{"formula": "HfTiSi4", "sg": "F222, No. 22", "xc": "PBE", "lattice constant a [Å]": 4.941, "lattice constant b [Å]": 8.472, "lattice constant c [Å]": 8.752, "density [g/cm³]": 6.141, "mean distance to the nearest neighbour [Å]": 2.594, "shortest distance from Si to its first shell of neighbours [Å]": 2.577}